| Crystal | Case | Theory | Interatomic distance of the newly created H-O bond in the reaction product [Å] | Interatomic distance of the newly created S-W bond in the reaction product [Å] |
|---|---|---|---|---|
| uncovered monoclinic WO<sub>3</sub>(001) | reaction H2S → SH* + H* (dissociative adsorption), in-plane supercell area 1.08 nm² | r²SCAN+rVV10 | 1.03 | 2.58 |